According to HSEsol, the Al-Al pair (Al$_{Si}$–Al$_{Si}$) in α-quartz silicon(IV) oxide (global-minimum configuration found for each charge state) (remark: not checked against measurements) has a lowest eigenvalue of the elastic dipole tensor in charge state 0 (positive for lattice expansion) of -7.6 eV, a P$_{2}$ (q = 0), elastic dipole tensor eigenvalue with P$_{1}$ ≤ P$_{2}$ ≤ P$_{3}$ (positive for expansion) of 8.8 eV and a P$_{1}$ in the 0 charge state (elastic dipole principal values ordered P$_{1}$ ≥ P$_{2}$ ≥ P$_{3}$, positive for dilatation of the crystal) of 12.2 eV. According to hybrid DFT (HSE06), vanadium incorporated on the Y sublattice in cubic yttrium sesquioxide (global-minimum configuration found for each charge state) (remark: the supercell may bias an open shell's anisotropy; not checked against measurements) has a lowest principal value of the defect elastic dipole, q = +1, Fermi energy at the valence-band maximum (expansion positive) of -14.5 eV, an intermediate principal value of the elastic dipole tensor (positive = expansive) for charge state +1, Fermi level at the VBM of -12.9 eV and a largest principal value of the elastic dipole tensor in charge state +1 with the Fermi level at the VBM (positive for lattice expansion) of -12.6 eV. According to DD-r2SCAN, the N-Sr pair (N$_{O}$–Sr$_{Hf}$) in ordered Hf$_{0.5}$Zr$_{0.5}$O$_{2}$ (space group #7) (chemically ordered alloy, most stable configuration at every charge state) (remark: not checked against measurements) has a lowest principal value of the defect elastic dipole, q = +1, Fermi energy at the valence-band maximum (expansion positive) of 14.5 eV, an intermediate principal value of the elastic dipole tensor (positive = expansive) for charge state +1, Fermi level at the VBM of 18.7 eV and a largest principal value of the elastic dipole tensor in charge state +1 with the Fermi level at the VBM (positive for lattice expansion) of 27.5 eV. According to DFT (r2SCAN), Zn on In's site next to interstitial F in bixbyite In2O3 (space group Ia-3) (in its lowest form at each charge) (remark: the pair may not be bound; not checked against measurements) has a lowest principal value of the defect elastic dipole, q = -2, Fermi energy at the valence-band maximum (expansion positive) of 1.0 eV, an intermediate principal value of the elastic dipole tensor (positive = expansive) for charge state -2, Fermi level at the VBM of 4.2 eV and a largest principal value of the elastic dipole tensor in charge state -2 with the Fermi level at the VBM (positive for lattice expansion) of 5.5 eV. According to DFT (r2SCAN), the Pd-vacancy pair (Pd$_{Ti}$–v$_{Ti}$) in alpha-titanium (space group #194) (ground-state configuration along the migration path) (remark: a rival form or path lies close; the same calculation in PBEsol missed its lab check) has a minimum principal component of the elastic dipole tensor (positive = expansive) of -8.9 eV, a median of the three elastic dipole tensor eigenvalues (positive when the crystal tends to expand) of -6.9 eV and an elastic dipole tensor, max. principal value (> 0 for expansion) of -5.1 eV. At the DFT (r2SCAN) level, As on Ga's site next to C on As's site in zinc-blende GaAs (space group F-43m) (in its lowest form at each charge) shows a lowest eigenvalue of the elastic dipole tensor in charge state 0 (positive for lattice expansion) of -9.1 eV, a P$_{2}$ (q = 0), elastic dipole tensor eigenvalue with P$_{1}$ ≤ P$_{2}$ ≤ P$_{3}$ (positive for expansion) of -9.1 eV and a P$_{1}$ in the 0 charge state (elastic dipole principal values ordered P$_{1}$ ≥ P$_{2}$ ≥ P$_{3}$, positive for dilatation of the crystal) of -8.8 eV. According to hybrid DFT (HSE06), the Al-B pair (Al$_{Si}$–B$_{Si}$) in sinoite (disilicon dinitride oxide) (global-minimum configuration found for each charge state) (remark: the supercell may bias an open shell's anisotropy; not checked against measurements) has a lowest eigenvalue of the elastic dipole tensor in charge state 0 (positive for lattice expansion) of -5.4 eV, a P$_{2}$ (q = 0), elastic dipole tensor eigenvalue with P$_{1}$ ≤ P$_{2}$ ≤ P$_{3}$ (positive for expansion) of -0.4 eV and a P$_{1}$ in the 0 charge state (elastic dipole principal values ordered P$_{1}$ ≥ P$_{2}$ ≥ P$_{3}$, positive for dilatation of the crystal) of 0.5 eV. According to DD-r2SCAN, the F-vacancy pair (F$_{O}$–v$_{Zr}$) in zircon (ZrSiO$_{4}$) (global-minimum configuration found for each charge state) (remark: not checked against measurements) has a lowest principal value of the defect elastic dipole, q = -1, Fermi energy at the valence-band maximum (expansion positive) of -2.3 eV, an intermediate principal value of the elastic dipole tensor (positive = expansive) for charge state -1, Fermi level at the VBM of 8.6 eV and a largest principal value of the elastic dipole tensor in charge state -1 with the Fermi level at the VBM (positive for lattice expansion) of 15.2 eV. According to hybrid DFT (HSE06), In on Ge's site next to a vacancy of Ge in diamond-cubic Ge (space group Fd-3m) (in its lowest form at each charge) (remark: the spin is unsure) has a lowest principal value of the defect elastic dipole, q = -1, Fermi energy at the valence-band maximum (expansion positive) of -17.6 eV, an intermediate principal value of the elastic dipole tensor (positive = expansive) for charge state -1, Fermi level at the VBM of -2.0 eV and a largest principal value of the elastic dipole tensor in charge state -1 with the Fermi level at the VBM (positive for lattice expansion) of -2.0 eV. At the DD-r2SCAN level, the In-Be pair (In$_{Ga}$–Be$_{i}$) in GaN (gallium mononitride) (global-minimum configuration found for each charge state) (remark: not checked against measurements) shows a lowest principal value of the defect elastic dipole, q = +2, Fermi energy at the valence-band maximum (expansion positive) of 17.6 eV, an intermediate principal value of the elastic dipole tensor (positive = expansive) for charge state +2, Fermi level at the VBM of 17.7 eV and a largest principal value of the elastic dipole tensor in charge state +2 with the Fermi level at the VBM (positive for lattice expansion) of 19.3 eV. At the DFT (r2SCAN) level, the As-Mg pair (As$_{Si}$–Mg$_{Si}$) in 4H-carborundum (global-minimum configuration found for each charge state) (remark: not checked against measurements) shows a lowest eigenvalue of the elastic dipole tensor in charge state 0 (positive for lattice expansion) of 9.8 eV, a P$_{2}$ (q = 0), elastic dipole tensor eigenvalue with P$_{1}$ ≤ P$_{2}$ ≤ P$_{3}$ (positive for expansion) of 14.1 eV and a P$_{1}$ in the 0 charge state (elastic dipole principal values ordered P$_{1}$ ≥ P$_{2}$ ≥ P$_{3}$, positive for dilatation of the crystal) of 15.9 eV. According to DD-r2SCAN, the Al-Na pair (Al$_{Zn}$–Na$_{Zn}$) in cubic zinc monosulfide (global-minimum configuration found for each charge state) (remark: not checked against measurements) has a lowest eigenvalue of the elastic dipole tensor in charge state 0 (positive for lattice expansion) of 5.5 eV, a P$_{2}$ (q = 0), elastic dipole tensor eigenvalue with P$_{1}$ ≤ P$_{2}$ ≤ P$_{3}$ (positive for expansion) of 5.7 eV and a P$_{1}$ in the 0 charge state (elastic dipole principal values ordered P$_{1}$ ≥ P$_{2}$ ≥ P$_{3}$, positive for dilatation of the crystal) of 6.8 eV. According to hybrid DFT (HSE06), the Ge-Hf pair (Ge$_{Al}$–Hf$_{Al}$) in AlN (aluminium nitride) (global-minimum configuration found for each charge state) (remark: not checked against measurements) has a lowest principal value of the defect elastic dipole, q = -1, Fermi energy at the valence-band maximum (expansion positive) of 12.3 eV, an intermediate principal value of the elastic dipole tensor (positive = expansive) for charge state -1, Fermi level at the VBM of 23.8 eV and a largest principal value of the elastic dipole tensor in charge state -1 with the Fermi level at the VBM (positive for lattice expansion) of 26.7 eV. At the DD-r2SCAN level, the C-La pair (C$_{Al}$–La$_{Al}$) in sapphire (aluminum(III) oxide) (global-minimum configuration found for each charge state) (remark: not checked against measurements) shows a lowest principal value of the defect elastic dipole, q = +1, Fermi energy at the valence-band maximum (expansion positive) of 27.1 eV, an intermediate principal value of the elastic dipole tensor (positive = expansive) for charge state +1, Fermi level at the VBM of 32.9 eV and a largest principal value of the elastic dipole tensor in charge state +1 with the Fermi level at the VBM (positive for lattice expansion) of 41.2 eV. According to hybrid DFT (HSE06), the C-vacancy pair (C$_{O}$–v$_{O}$) in quartz-type germanium(IV) oxide (ground-state configuration along the migration path) (remark: a rival form or path lies close; the supercell may bias an open shell's anisotropy; not checked against measurements) has a lowest eigenvalue of the elastic dipole tensor in charge state 0 (positive for lattice expansion) of -5.3 eV, a P$_{2}$ (q = 0), elastic dipole tensor eigenvalue with P$_{1}$ ≤ P$_{2}$ ≤ P$_{3}$ (positive for expansion) of -0.2 eV and a P$_{1}$ in the 0 charge state (elastic dipole principal values ordered P$_{1}$ ≥ P$_{2}$ ≥ P$_{3}$, positive for dilatation of the crystal) of 4.0 eV. According to DFT (r2SCAN), the Al-Sr pair (Al$_{Zr}$–Sr$_{Zr}$) in monoclinic zirconium(IV) oxide (space group #14) (global-minimum configuration found for each charge state) (remark: not checked against measurements) has a lowest principal value of the defect elastic dipole, q = -3, Fermi energy at the valence-band maximum (expansion positive) of 1.2 eV, an intermediate principal value of the elastic dipole tensor (positive = expansive) for charge state -3, Fermi level at the VBM of 8.0 eV and a largest principal value of the elastic dipole tensor in charge state -3 with the Fermi level at the VBM (positive for lattice expansion) of 25.9 eV. According to DD-r2SCAN, the vacancy-vacancy pair (v$_{Zn}$–v$_{Zn}$) in ZnSe (zinc monoselenide) (global-minimum configuration found for each charge state) (remark: the pair may not be bound; not checked against measurements) has a lowest principal value of the defect elastic dipole, q = -4, Fermi energy at the valence-band maximum (expansion positive) of -7.2 eV, an intermediate principal value of the elastic dipole tensor (positive = expansive) for charge state -4, Fermi level at the VBM of -6.4 eV and a largest principal value of the elastic dipole tensor in charge state -4 with the Fermi level at the VBM (positive for lattice expansion) of -6.2 eV. At the DD-r2SCAN level, Sn on In's site next to a vacancy of Ga in CuAu-I ordered InGaAs2 (space group P-4m2) (an ordered alloy, in its lowest form at each charge) (remark: not checked against measurements) shows a lowest principal value of the defect elastic dipole, q = -1, Fermi energy at the valence-band maximum (expansion positive) of -8.7 eV, an intermediate principal value of the elastic dipole tensor (positive = expansive) for charge state -1, Fermi level at the VBM of -4.1 eV and a largest principal value of the elastic dipole tensor in charge state -1 with the Fermi level at the VBM (positive for lattice expansion) of -2.6 eV. At the DFT (r2SCAN) level, Na on Ca's site next to Na on Ca's site in CaF2 (space group Fm-3m) (in its lowest form at each charge) (remark: the supercell may bias an open shell's anisotropy; not checked against measurements) shows a lowest principal value of the defect elastic dipole, q = -1, Fermi energy at the valence-band maximum (expansion positive) of -1.6 eV, an intermediate principal value of the elastic dipole tensor (positive = expansive) for charge state -1, Fermi level at the VBM of 3.7 eV and a largest principal value of the elastic dipole tensor in charge state -1 with the Fermi level at the VBM (positive for lattice expansion) of 3.7 eV. According to DFT (r2SCAN), an Ag interstitial in C-type scandium sesquioxide (ground-state configuration along the migration path) (remark: a rival form or path lies close; not checked against measurements) has a lowest principal value of the defect elastic dipole, q = +1, Fermi energy at the valence-band maximum (expansion positive) of 13.7 eV, an intermediate principal value of the elastic dipole tensor (positive = expansive) for charge state +1, Fermi level at the VBM of 17.6 eV and a largest principal value of the elastic dipole tensor in charge state +1 with the Fermi level at the VBM (positive for lattice expansion) of 17.6 eV. At the DD-r2SCAN level, the Lu-Sc pair (Lu$_{Hf}$–Sc$_{Hf}$) in monoclinic hafnium(IV) oxide (global-minimum configuration found for each charge state) (remark: not checked against measurements) shows a lowest eigenvalue of the elastic dipole tensor in charge state 0 (positive for lattice expansion) of 5.6 eV, a P$_{2}$ (q = 0), elastic dipole tensor eigenvalue with P$_{1}$ ≤ P$_{2}$ ≤ P$_{3}$ (positive for expansion) of 9.9 eV and a P$_{1}$ in the 0 charge state (elastic dipole principal values ordered P$_{1}$ ≥ P$_{2}$ ≥ P$_{3}$, positive for dilatation of the crystal) of 16.1 eV. At the hybrid DFT (HSE06) level, the Au-Te pair (Au$_{Si}$–Te$_{Si}$) in Si (elemental silicon) (global-minimum configuration found for each charge state) (remark: the spin is unsure) shows a lowest principal value of the defect elastic dipole, q = +1, Fermi energy at the valence-band maximum (expansion positive) of -0.6 eV, an intermediate principal value of the elastic dipole tensor (positive = expansive) for charge state +1, Fermi level at the VBM of 14.0 eV and a largest principal value of the elastic dipole tensor in charge state +1 with the Fermi level at the VBM (positive for lattice expansion) of 15.6 eV. At the HSEsol level, the Ga-vacancy pair (Ga$_{Mg}$–v$_{Mg}$) in MgO (magnesium monoxide) (global-minimum configuration found for each charge state) (remark: not checked against measurements) shows a lowest principal value of the defect elastic dipole, q = -1, Fermi energy at the valence-band maximum (expansion positive) of -0.8 eV, an intermediate principal value of the elastic dipole tensor (positive = expansive) for charge state -1, Fermi level at the VBM of 0.8 eV and a largest principal value of the elastic dipole tensor in charge state -1 with the Fermi level at the VBM (positive for lattice expansion) of 1.1 eV. According to DFT (r2SCAN), the N-H pair (N$_{O}$–H$_{i}$) in rhombohedral lanthanum aluminium oxide (space group #167) (global-minimum configuration found for each charge state) (remark: rough, as the host's stress is far from linear; the pair may not be bound; not checked against measurements) has a lowest principal value of the defect elastic dipole, q = -2, Fermi energy at the valence-band maximum (expansion positive) of 3.6 eV, an intermediate principal value of the elastic dipole tensor (positive = expansive) for charge state -2, Fermi level at the VBM of 14.2 eV and a largest principal value of the elastic dipole tensor in charge state -2 with the Fermi level at the VBM (positive for lattice expansion) of 18.6 eV.